- DyCo3B2 [P6/mmm]: r²SCAN (remark: The state that began with all its spins parallel has moments of quite other sizes, and lies 16 meV per spin above this order in r2SCAN, which is far less than in the model. So its spins don't follow the model, and none of these values can be relied on) Curie–Weiss temperature excluding 4f moments 30 K